| compound | symmetry | system | functional | remark | result |
|---|---|---|---|---|---|
| LaFI$_{2}$ | - | 2D sheet | TASK | - | electron affinity (EA) 3.14 eV |
| PbSnTi$_{6}$ | P$\bar{3}$, trigonal | 3:3 superlattice | DFT-r2SCAN | - | ρ 7.021 g cm⁻³; mean nearest-neighbour (NN) spacing 2.700 Å; unit cell dimension a 7.427 Å; c lattice constant 9.106 Å; mean separation ⟨d⟩ between tin and its 12 closest neighbors 2.902 Å; mean separation ⟨d⟩ between lead and its 12 closest neighbors 2.973 Å |
| CeSnO4 | R-3m | 1 + 1 superlattice | DFT-PBEsol | - | polycrystalline shear modulus in the Voigt-Reuss-Hill approximation 63.62 GPa; aggregate Young's modulus Y (VRH) 172.0 GPa; isotropic Poisson ratio (VRH) 0.352; aggregate compressional wave velocity V$_{P}$ 6.147 km s⁻¹; polycrystalline transverse sound velocity 2.939 km s⁻¹; Debye temperature derived from elastic moduli 428.3 K |
| ordered Ca$_{3}$Sn$_{0.5}$Ge$_{0.5}$O | P4/mmm, tetragonal | 1:1 superlattice | DFT-PBEsol | - | cell volume per atom 21.2 Å³/atom |
| GaAlPt$_{2}$Rh | Cmmm, orthorhombic | 2:2 superlattice | DFT-r2SCAN | - | cell volume per atom 14.6 Å³/atom |
| MgPb2SnS4 | C2/m | - | DFT (LDA) | doubtful: it includes the strain energy of another functional's geometry | formation energy per atom -0.88 eV per atom |
| MgAlGaSe4 | P222 | 3 + 3 superlattice | TM | doubtful | harmonic mean of the directional hole effective masses 1.165 m_e |
| YErPd2As2P2 | P4mm | 1 + 1 superlattice | PBEsol+U | doubtful | density of states N(E) averaged over approximately E$_{F}$ ± 0.4 eV 0.689 states/eV per atom; spin polarisation in the vicinity of the Fermi level -4.39 % |
| Ru$_{2}$PtNiBa$_{2}$Ge$_{4}$ | P$\bar{4}$m2, tetragonal | 1:1 superlattice | AM05 | - | density of states N(E) averaged over approximately E$_{F}$ ± 0.4 eV 0.416 states/eV per atom |
| ordered CaMgTa$_{0.5}$Nb$_{0.5}$N$_{3}$ | P1, triclinic | 2:2 superlattice | DFT-HSE06 | - | ρ 4.840 g cm⁻³; mean nearest-neighbour (NN) spacing 2.056 Å; unit cell dimension a 5.947 Å; b 5.948 Å; c lattice constant 10.85 Å; mean separation ⟨d⟩ between niobium and its 5 closest neighbors 2.049 Å |
| Au$_{10}$CrTi | Pmma, orthorhombic | 2:2 superlattice | PET-OMat-S (machine-learned potential) | - | formation energy per atom -0.10 eV per atom |
| HfZrTi2Ir2 | Imm2 | 1 + 1 superlattice | DFT-PBEsol | - | cell volume per atom 16.9 Å³/atom |
| Ga$_{2}$PdLaGe | Imm2, orthorhombic | - | SevenNet-0 (machine-learned potential) | - | formation energy per atom -0.72 eV per atom |
| Al$_{5}$Ru$_{3}$Co$_{3}$Ge | Cmmm, orthorhombic | 2:2 superlattice | DFT-PBEsol | - | cell volume per atom 12.4 Å³/atom |
| Nb$_{2}$SiC | P6$_{3}$/mmc, hexagonal | - | PBEsol+DMFT | - | maximum PM-phase persistent d-shell moment 0.000 μB; maximum instantaneous local moment of a d shell 1.686 μB; mass enhancement factor 1.058 |
| ZnRbP | P6$_{3}$/mmc, hexagonal | - | PET-MAD-S 1.6+D3(BJ) (machine-learned potential) | - | polycrystalline shear modulus in the Voigt-Reuss-Hill approximation 31.78 GPa; aggregate Young's modulus Y (VRH) 76.63 GPa; C$_{11}$ 119.2 GPa; C$_{12}$ 28.03 GPa; C$_{13}$ 12.92 GPa; C$_{33}$ 65.21 GPa |